We ran r2SCAN on Ca4Al6O12(SO4) (I-4) (remark: signs depend on the cell's orientation) and found that its SHG coefficient d31 is 0.22 pm/V and its SHG coefficient d14 is -0.18 pm/V. When CuAl2AsSe2 (#119) is calculated with r2SCAN (remark: signs depend on the cell's orientation), the SHG coefficient d31 is 2.24 pm/V.